PbSnSe2 (P4/mmm) by SCAN => formation energy -0.5 eV per atom
TiPt2In (Fm-3m) by DFT-PBEsol => formation energy -0.7 eV per atom
RhPtAl2 (Pmmm) by optB88-vdW => formation energy -1.0 eV per atom
MgTa2Zr (P4mm) by DFT-PBEsol => formation energy 0.2 eV per atom
GaAl3P2As2 (R3m) by r²SCAN+SOC => formation energy -0.6 eV per atom
HfTi2Sn (Pmmm) by DFT-PBEsol => formation energy -0.3 eV per atom
V4TiC4 (I4/m) by DFT (r2SCAN) => formation energy -0.7 eV per atom
In5NP3As (R3m) by optB88-vdW (remark: doubtful: it includes the strain energy of another functional's geometry) => formation energy -0.1 eV per atom